Simulation summary

| formula | space group | system | experimental value | theory | remark | result |
|---|---|---|---|---|---|---|
| PtLaGe | I41md | r2SCAN-relaxed structure | - | r2SCAN with spin–orbit coupling | - | Fermi velocity averaged over the Fermi surface 4.05 ×10⁵ m/s |
| gaseous Ir(OMe)3⁻ | - | doublet, anion of: trimethoxoiridium | - | ωB97X-D3(BJ) | - | shortest central atom–ligand distance d(Ir–O) 1.959 Å; longest Ir(center)–O(ligand) distance 1.969 Å; narrowest O–Ir–O angle 96 deg; widest O–Ir–O angle 168 deg |
| rock-salt AlN co-doped with 8.33 at.% Mg and 4.17 at.% Ta (cation basis) | - | fully relaxed, single Al42Mg4Ta2N48 SQS | - | r2SCAN meta-GGA | the same calculation in r2SCAN+rVV10 missed its lab check | relative energy (wurtzite phase = 0) 292.1 meV per formula unit |
| amorphous Ga2O3 | - | O atom (bonded to 3 Ga; 3.52 Å from the defect) at an O vacancy (charge +2; the missing O was bonded to 2 Ga; nearest metals Ga at 2.4 Å, Ga at 2.7 Å, Ga at 3.0 Å, Ga at 3.3 Å and Ga at 3.5 Å) | - | r2SCAN meta-GGA | not checked against measurements; a learned potential made the glass; without the cell's charged background, about 0.2 eV higher per unit of positive charge; with the core hole its sign may differ | O 1s binding energy shift in the initial-state approximation, relative to the O mean in the pristine film 0.54 eV; initial-state contribution to the O 1s binding energy shift, referenced to the same atom with no defect present 0.05 eV |
| Ir adatom on Cu(110) | - | - | - | transition-state theory on RPBE with r2SCAN+rVV10's prefactor | the same calculation in r2SCAN+rVV10 missed its lab check on barriers; the adatom is metastable, as it's lower once it enters or rearranges the surface | rate constant k_hop(25 °C) per path, easiest direction 14000 s⁻¹; rate constant k_hop(100 °C) per path, easiest direction 630000 s⁻¹; rate constant k_hop(250 °C) per path, easiest direction 4.7e+07 s⁻¹; rate constant k_hop(400 °C) per path, easiest direction 5.1e+08 s⁻¹ |
| a-Al2O3 with a surface OH coverage of 7.2 per nm² | - | reaction O-H* + Ru(EtCp)2 → O-Ru(EtCp)* + EtCpH (Ru(EtCp)2 = bis(ethylcyclopentadienyl)ruthenium) at a full inhibitor layer of bis(dimethylamino)dimethylsilane (bound by SiMe2(NMe2)2 + H* → SiC4H12N* + C2H7N; 1.8 per nm²), 1.11 nm² periodic slab, gas held at 10 Pa | - | transition-state theory on optB88-vdW//r2SCAN+rVV10 | not checked against measurements; one patch of a glass that a learned potential made; the slab has a lower form; with estimated vibrations | Arrhenius activation energy of the reaction from the adsorbed state at 250 °C 3.20 eV; log10 of the surface reaction rate constant relative to the adsorbed state, k in s⁻¹, T = 250 °C -19.0; log10 of the reverse rate constant in s⁻¹ at 250 °C 9.6; log10 of the reactive sticking coefficient at 250 °C -29.2 |
| amorphous Si3N4 with 4.3 NH2 and 4.3 NH per nm² | - | reaction N-H* + HfCp(NMe2)3 → N-Hf(C5H5)(NMe2)2* + HNMe2 (HfCp(NMe2)3 = (cyclopentadienyl)tris(dimethylamido)hafnium) at a full inhibitor layer of pivalic acid (bound by tBuCOOH + NH2* → C5H9O2* + NH3; 3.4 per nm²), less one molecule per cell,, 1.16 nm² cell, gas at 10 Pa | - | transition-state theory on rev-vdW-DF2//r2SCAN+rVV10 | not checked against measurements; from a constrained structure, not a true saddle; its edge-sharing tetrahedra may be unusually reactive; one patch of a glass that a learned potential made; the final products' energy is unknown; the slab has a lower form; with estimated vibrations | log10 of the net rate per site in s⁻¹ at 150 °C, for this reaction in the absence of competing ones -44.4; log10 of the net rate per site in s⁻¹ at 250 °C, for this reaction in the absence of competing ones -36.8; log10 of the net rate per site in s⁻¹ at 350 °C, for this reaction in the absence of competing ones -31.5 |
| amorphous InGaZnO4 (cooled at 3 K/ps) | - | O atom (bonded to 1 In, 1 Ga and 1 Zn; 3.28 Å from the defect) at an O vacancy holding one H (charge -1; as H on metal; the missing O was bonded to 1 In, 1 Ga and 2 Zn; nearest metals Zn at 1.6 Å, Zn at 1.9 Å, Ga at 2.2 Å, In at 2.6 Å and Ga at 3.0 Å) | - | r2SCAN meta-GGA | not checked against measurements; a learned potential made the glass; metals trap two of the electrons, and in HSE06 such forms are almost never as stable as charge +1; without the cell's charged background, about 0.2 eV higher per unit of positive charge; with the core hole its sign may differ | O 1s binding energy shift in the initial-state approximation, relative to the O mean in the pristine film -0.31 eV; initial-state contribution to the O 1s binding energy shift, referenced to the same atom with no defect present 0.21 eV |
| W2C | P-31m | - | a = 5.185, c = 4.723 Å (ε-Fe2N type, powder, sintered at 1920 K, composition about WC0.43-0.45, neutron diffraction) | r2SCAN meta-GGA | - | lattice constant a 5.226 Å; unit-cell parameter c 4.745 Å; formation enthalpy (against diamond) 0.0 eV/atom |
| ligand-exchange pathway from Ni(CH2CHCH2)2 + AlH3 to NiH(CH2CHCH2) + AlH2(CH2CHCH2) in the gas phase | - | - | - | transition-state theory with Eckart tunneling on ωB97M-V//ωB97X-D3(BJ) | not checked against measurements; in ωB97M-V at 300 °C it's limited by the products' separation, so only an upper bound; overstated, as the saddle lies below the reactants; the pair may be trapped as a complex | log10 of the ratio of reaction rate to collision rate at 100 °C in the high-pressure limit -12.8; log10 of the ratio of reaction rate to collision rate at 200 °C in the high-pressure limit -9.6; log10 of the ratio of reaction rate to collision rate at 300 °C in the high-pressure limit -7.5; log10 of the ratio of reaction rate to collision rate at 400 °C in the high-pressure limit -6.0 |
| F2 on clean W(110) | - | coverage 0.88 per nm², reacted: split into 2 × F (on W), 1 F-F bond opened | - | vdW-DF2 | the same calculation in r2SCAN+rVV10 missed its lab check | reactive adsorption energy from the gas (negative if exothermic) -7.93 eV |
| a-HfO2 with a surface OH coverage of 6.7 per nm² | - | reaction O-H* + HfCp(NMe2)3 → O-Hf(C5H5)(NMe2)2* + HNMe2 (HfCp(NMe2)3 = (cyclopentadienyl)tris(dimethylamido)hafnium) at a full inhibitor layer of butyltrihydroxysilane (bound by Si(nBu)(OH)3 + OH* → SiC4H11O3* + H2O; 4.2 per nm²), 1.19 nm² periodic slab, gas held at 10 Pa | - | transition-state theory on r2SCAN+rVV10 | not checked against measurements; from a constrained structure, not a true saddle; one patch of a glass that a learned potential made; the reference layer relaxed to a lower form; with estimated vibrations | log10 A (s⁻¹), reaction from the adsorbed state, 250 °C 8.1; log10 of the surface reaction rate constant relative to the adsorbed state, k in s⁻¹, T = 250 °C -59.3 |